aqueous [FeF2(H2O)4]⁺, octahedral, sextet by B3LYP-D4/C-PCM with no outer waters → O-H bond length of the most positive H 0.973 Å, zero-point energy 268.7 kJ/mol, coordination number of Fe 6
aqueous [As(C6H4O2)(OH)4]⁻, octahedral, singlet, ligand bound by 2 phenolic O; ligand, in any protonation state: catecholate by B3LYP-D4/C-PCM with no outer waters → O-H bond length of the most positive H 0.970 Å, zero-point energy 376.1 kJ/mol, coordination number of As 6